DFT results

crystal	system	method	remark	result
an antiparallel bilayer of MoSe2 on WSe2 in AbA BaB stacking	sites lettered from the bottom, anions in capitals, strained to a common lattice, doped by two symmetric gates, carriers at 300 K, atoms held fixed	rev-vdW-DF2 with spin-orbit coupling	not checked against measurements	carrier density in layer 1 from the bottom normalized to the total of 3×10¹³ holes/cm² 0.79; carrier density in layer 2 from the bottom normalized to the total of 3×10¹³ holes/cm² 0.21; carrier density in layer 1 from the bottom normalized to the total of 1×10¹³ holes/cm² 0.94; carrier density in layer 2 from the bottom normalized to the total of 1×10¹³ holes/cm² 0.06; carrier density in layer 1 from the bottom normalized to the total of 0.3×10¹³ holes/cm² 0.97; carrier density in layer 2 from the bottom normalized to the total of 0.3×10¹³ holes/cm² 0.03
3-layer stack of BN in Ab Bc Ab stacking	sites labeled bottom to top, uppercase for anions, carriers induced equally by top and bottom gates, Fermi-Dirac occupations at 300 K, frozen geometry	DFT-LDA	not checked against measurements	carrier density in layer 1 from the bottom normalized to the total of 3×10¹³ holes/cm² 0.46; carrier density in layer 2 from the bottom normalized to the total of 3×10¹³ holes/cm² 0.07; carrier density in layer 3 from the bottom normalized to the total of 3×10¹³ holes/cm² 0.46; carrier density in layer 1 from the bottom normalized to the total of 1×10¹³ holes/cm² 0.46; carrier density in layer 2 from the bottom normalized to the total of 1×10¹³ holes/cm² 0.07; carrier density in layer 3 from the bottom normalized to the total of 1×10¹³ holes/cm² 0.46
AbA BcB AbA polytype of 3-layer WS₂	sites labeled bottom to top, uppercase for anions, carriers induced equally by top and bottom gates, Fermi-Dirac occupations at 300 K, frozen geometry	r²SCAN+rVV10	not checked against measurements	carrier density in layer 1 from the bottom normalized to the total of 3×10¹³ holes/cm² 0.24; carrier density in layer 2 from the bottom normalized to the total of 3×10¹³ holes/cm² 0.52; carrier density in layer 3 from the bottom normalized to the total of 3×10¹³ holes/cm² 0.24; carrier density in layer 1 from the bottom normalized to the total of 1×10¹³ holes/cm² 0.21; carrier density in layer 2 from the bottom normalized to the total of 1×10¹³ holes/cm² 0.57; carrier density in layer 3 from the bottom normalized to the total of 1×10¹³ holes/cm² 0.21